Simulation summary

| Crystal | Space group | Case | Functional | Remark | Result |
|---|---|---|---|---|---|
| PdNiSb | F4̄3m, no. 216 | (110)-oriented surface, 8.3 Å thick layer | WC | - | work function 4.7 eV |
| Ca2Cu4ZnGe3 | P-4m2 | neutral Cu vacancy (site 2 of 3), 30-atom cell | r²SCAN | - | density of states within about 0.4 eV of the Fermi level 0.395 states/eV per atom |
| CaSiF₆ | Fm3̄m, no. 225 | neutral Ca monovacancy, 32-atom simulation cell, with respect to the elemental phases | MACE-MPA-0 (machine-learned potential) | - | formation energy 12.7 eV |
| quadruple perovskite YFe4Cu3O12 | Im-3 | - | vdW-DF2 | - | density of states within about 0.4 eV of the Fermi level 0.592 states/eV per atom; spin polarisation near the Fermi level -46.38 %; largest spin moment on one atom 1.082 μB |
| Mo₃Si₄Ge₂ | C2, no. 5 | - | r²SCAN | - | formation energy -0.3 eV per atom |
| U₂W | I4/mmm, no. 139 | (100)-oriented surface, 6.8 Å thick layer | HSE06 | - | calculated band gap 0.0 eV |
| KNaRu₂O₆ | C2/c, no. 15 | - | MACE-MPA-0 (machine-learned potential) | not the ground state; doubtful: it relaxed to a cell whose proportions differ from the given one's by over 8% | shear modulus (Hill average) 9.48 GPa; Young's modulus (Hill average) 25.88 GPa; Poisson's ratio (Hill average) 0.365; longitudinal speed of sound in a polycrystal 3.711 km/s; transverse speed of sound in a polycrystal 1.710 km/s; elastic Debye temperature 217.0 K |
| Au₅Ag | P6̄2m, no. 189 | (101̄0)-oriented surface, 17.2 Å thick layer | SevenNet-0 (machine-learned potential) | - | surface energy 0.8 J/m² |
| TiTaNiAu | P4mm, no. 99 | - | PBEsol | - | formation energy -0.4 eV per atom |
| BiAlTe₃ | P2₁/m, no. 11 | (010)-oriented surface, 8.3 Å thick layer | MS0 | doubtful: it includes the strain energy of another functional's geometry | surface energy 0.2 J/m² |
| Ti₆GeSi₂ | P6̄2m, no. 189 | (101̄0)-oriented surface, 17.8 Å thick layer | r²SCAN | - | work function 4.0 eV |
| NpIr2Si2 | P4/nmm | Zn substituting for Si (5-fold site), 25% Zn | optB88-vdW | not the ground state | density of states within about 0.4 eV of the Fermi level 1.540 states/eV per atom; spin polarisation near the Fermi level 63.62 %; net spin moment of the cell 7.417 μB; largest spin moment on one atom 3.700 μB |
| Ti₂Co₃Ni₄Al₅ | P4mm, no. 99 | - | PBEsol | - | density of states within about 0.4 eV of the Fermi level 0.701 states/eV per atom |
| Sc₄CoCu₃ | P4/mmm, no. 123 | - | PBEsol | - | density of states within about 0.2 eV of the Fermi level 0.744 states/eV per atom; spin polarisation near the Fermi level -0.41 %; shear modulus (Hill average) 44.67 GPa; Young's modulus (Hill average) 117.2 GPa; elastic constant C11 155.0 GPa; elastic constant C12 75.94 GPa |
| Bi₃CuGeSe₇ | P6₃, no. 173 | - | MACE-MPA-0 (machine-learned potential) | - | volume 28 Å³ per atom |
| Sc₅Co₂As | Fmmm, no. 69 | - | r²SCAN+SOC | - | density of states within about 0.4 eV of the Fermi level 0.951 states/eV per atom |
| Mg₂CdS₂Se | Cmc2₁, no. 36 | (010)-oriented surface, 10.7 Å thick layer | HSE06 | - | calculated band gap 3.4 eV |
| SrSn₄Se₅ | C2/m, no. 12 | - | r²SCAN | - | lattice constant a 7.448 Å; lattice constant b 21.56 Å; lattice constant c 4.302 Å |
| SrMgNiGa | R3m, no. 160 | substitutional Ba on the Sr site, 1 out of 8 | rev-vdW-DF2 | doubtful: it includes the strain energy of another functional's geometry | substitution energy 0.1 eV |
| Ru2Te3 | R-3 | - | HISS | - | volume 23 Å³ per atom |
| Ga₃PAsSb | Pmn2₁, no. 31 | substitutional Be on the Ga site (next to 1 As, 2 P and 1 Sb), 1 out of 12 | r²SCAN+D3(BJ) | - | calculated widest gap near the Fermi level 0.439 eV; calculated gap between filled and empty levels 0.000 eV |
| Ga₅PAs₃Sb | R3m, no. 160 | substitutional Si on the As site (site 1 of 3), 1 out of 12 | r²SCAN | - | lattice constant a 4.026 Å; lattice constant c 49.80 Å; mean distance from the doped site to its 4 nearest neighbours 2.375 Å; change in volume per atom -0.500 % |
| Cd₄Al₃GaBi₄Te₄ | R3m, no. 160 | - | HSE06 | - | calculated band gap 0.2 eV |
| Mo₂CoNi₂Si₄ | P3̄m1, no. 164 | - | r²SCAN | - | formation energy -0.1 eV per atom |